Simulation summary

[r²SCAN+rVV10] trigonal SiO2(10-10) covered by α-BiTaO4(010): minimum distance across the interface d_min = 1.61 Å
[r2SCAN meta-GGA] BaSi on amorphous HfSiO4 (remark: a learned potential made the glass; this method failed a lab check: effective work function on HfO₂): effective workfunction Φ_eff = 3.65 eV
[r2SCAN meta-GGA] Zr3Pt on amorphous ZrO2 (remark: a learned potential made the glass; this method failed a lab check: effective work function on HfO₂): effective workfunction Φ_eff = 3.66 eV
[r²SCAN+rVV10] orthorhombic V3B4(110) covered by tetragonal Sn(110), lattice match 4: ideal work of separation (W_sep) = 2.37 J/m2, minimum distance across the interface d_min = 2.37 Å, work function of Sn minus that of V3B4 = -0.321 eV
[r²SCAN+rVV10] tetragonal Ca4As2O(101) covered by γ′-Cu3Al(100): minimum distance across the interface d_min = 2.55 Å, interface dipole (ID) = 2.59 eV
[r²SCAN+rVV10] cubic AlAs(110) covered by tetragonal ZnGa2Te4(100): ideal work of separation (W_sep) = 0.398 J/m2, minimum distance across the interface d_min = 2.56 Å, interface dipole (ID) = 0.359 eV
[r²SCAN+rVV10 with HSE06 band edges] Cmcm InBr(010) on F-43m ZnTe(110): band offset VBM(InBr) − VBM(ZnTe) = 0.229 eV, band offset CBM(InBr) − CBM(ZnTe) = -0.499 eV
[HSE06 with spin-orbit coupling where it matters, over all directions] InAl2P3 [Imm2, No. 44]: conduction-band effective mass = 0.35 m₀
[r²SCAN+rVV10] Pm-3m LaPd3(110) on P21 Te2O5(001) (remark: this method failed a lab check: work of separation): ideal work of separation (W_sep) = 3.78 J/m2
[r²SCAN+rVV10] trigonal Ge2As2Te5(0001) covered by hexagonal YGa2(11-20) (remark: this method failed a lab check: work of separation): ideal work of separation (W_sep) = 0.939 J/m2
[r²SCAN+rVV10] MAX-phase Ti2AlN(0001) covered by 413 MAX phase AlTi4N3(0001): ideal work of separation (W_sep) = 5.44 J/m2, minimum distance across the interface d_min = 2.96 Å, work function of AlTi4N3 minus that of Ti2AlN = 0.0117 eV
[r²SCAN+rVV10] Im-3m Li(110) on P6222 NbGe2(0001), fit 3: ideal work of separation (W_sep) = 1.98 J/m2, minimum distance across the interface d_min = 2.53 Å, work function of Li minus that of NbGe2 = -1.03 eV
[r²SCAN+rVV10 with HSE06 band edges] WSi2N4/SnSe2 bilayer (remark: unreliable, as it has next to no gap; this method failed a lab check: barrier for holes): band offset VBM(SnSe2) − VBM(WSi2N4) = -0.788 eV
[r²SCAN+rVV10 with HSE06 band edges] Imma Ca3GeO(110) on P63/mmc MoSe2(0001): band offset VBM(Ca3GeO) − VBM(MoSe2) = 1.17 eV, band offset CBM(Ca3GeO) − CBM(MoSe2) = 0.380 eV
[r²SCAN+rVV10] tetragonal CuGaS2(101) covered by tetragonal CsAgO(110): ideal work of separation (W_sep) = 0.551 J/m2, minimum distance across the interface d_min = 1.91 Å, interface dipole (ID) = -2.34 eV
[r²SCAN+rVV10] hexagonal YCu5(0001) covered by fcc Al(111), lattice match 2: ideal work of separation (W_sep) = 2.87 J/m2, minimum distance across the interface d_min = 2.38 Å, work function of Al minus that of YCu5 = -0.574 eV